## a-Ga2O3:O_i, averaged over sites
HISS + transition-state theory with r2SCAN prefactors results
remark: a learned potential made the glass; not checked against measurements; a lower hop is often missed
log10 of the lowest-barrier hop's rate per second (charge -2, the spare oxide ion moves on, at 100 °C): -1.6
log10 of the lowest-barrier hop's rate per second (charge -2, the spare oxide ion moves on, at 250 °C): 2.7
log10 of the lowest-barrier hop's rate per second (charge -2, the spare oxide ion moves on, at 400 °C): 5.0

## oxygen vacancy in amorphous indium–gallium–zinc oxide (In:Ga:Zn atomic ratio 5:1:6), averaged over sites
HISS + transition-state theory with r2SCAN prefactors results
remark: a learned potential made the glass; not checked against measurements; leaves out hops that are too fast for the theory, which lowers the mean
log10 of the lowest-barrier hop's rate per second (charge +2, the vacancy moves, at 250 °C): 7.2
log10 of the lowest-barrier hop's rate per second (charge +2, the vacancy moves, at 400 °C): 8.4